Simulation summary

Compound & Space group & System & Method & Result \\
\hline
A15 V$_3$Si & Pm$\bar{3}$n, no. 223 & +0.8% [111] uniaxial strain & rMS-RPBEl & electronic density of states near the Fermi level (within about 0.2 eV) 1.444 states/eV per atom; total energy per atom referenced to zero strain -0.729 meV atom⁻¹; uniaxial tensile stress (negative in compression) -0.270 GPa \\
Ir3PtCu4 & P4/mmm & - & r2SCAN & electronic density of states near the Fermi level (within about 0.2 eV) 1.328 states/eV per atom \\